Ga$_2$Se$_6$Zn$_3$ in R3, under biaxial strain of +1% in the (10$\bar{1}$0) plane by r2SCAN -> directionally averaged hole effective mass (harmonic mean) 0.751 mₑ, strain energy per atom 1.310 meV per atom, avg. in-plane stress (+ = tension) 0.954 GPa
CO$_2$ phase I by LDA (remark: doubtful: it includes the strain energy of another functional's geometry) -> E$_f$ -1.41 eV atom⁻¹
C$_3$Zr$_2$ in Cmcm by optB86b-vdW -> calculated band-gap energy 0.00 eV
Mn$_5$Ta$_4$Y in P4/mmm by MS-PBEl -> calculated band-gap energy 0.00 eV
Ag$_2$AsCuS$_4$ in Aem2 by MACE-MPA-0 (machine-learned potential) -> highest phonon frequency at q = 0 for the cell used in the calculation 307.9 cm⁻¹, configurational energy (I$\bar{4}$ ordering taken as zero) 63.77 meV per atom
BaF$_6$NaV in P312, under biaxial strain of +1% in the (0001) plane by TASK -> highest spin moment of any atom 1.970 μB
BaLaMn2S5 in P4/mmm, +0.75% biaxial strain in the (001) plane by vdW-DF-cx -> N(E) within ~0.2 eV of E$_F$ 0.337 states/eV per atom, spin polarisation of the electronic states near the Fermi level -0.62 %, highest spin moment of any atom 3.865 μB
Cd4MnSe4Te in I-4 by PBEsol (remark: without LO-TO splitting) -> highest Γ-point phonon frequency 216 cm⁻¹
SnBi2Se2Te2 in Imm2 by GAM -> calculated band-gap energy 0.00 eV
B$_4$Fe$_4$PdPt in P4/m, non-spin-polarized by PBEsol -> N(E) within ~0.4 eV of E$_F$ 1.158 states/eV per atom, E − E$_{FM}$ (reference started ferromagnetic) 159.3 meV per Fe atom
InSb$_2$Sn in P4/mmm, under biaxial strain of -1% in the (001) plane by optB88-vdW -> avg. in-plane stress (+ = tension) -1.248 GPa
CuNa$_5$O$_2$Te in P4/mmm, +3.6% shear deformation between [100] and [001] by PBEsol -> calculated min. direct gap 1.662 eV
MgO$_4$Sr in C2, under biaxial strain of +1% in the (100) plane by HSE06 -> lattice constant a 6.455 Å, b 3.856 Å, cell length c 6.712 Å, density 3.915 g/cm³, mean NN distance 1.751 Å, shortest O–neighbor distance in the first coordination shell 1.477 Å
PtSSe in P3m1, +1% [11$\bar{2}$0] uniaxial strain by r²SCAN+D3(BJ) -> mean transverse normal strain -0.512 %
CSn in P6$_3$/mmc by r²SCAN+rVV10 -> density 5.260 g/cm³, mean NN distance 2.063 Å, lattice constant a 3.573 Å, cell length c 7.465 Å, ⟨d$_{NN}$⟩ (Sn site, 3-fold coordination) 2.063 Å
IrLu$_2$Ru in Fm$\bar{3}$m by r²SCAN+rVV10 -> mean atomic volume 18.1 Å3/atom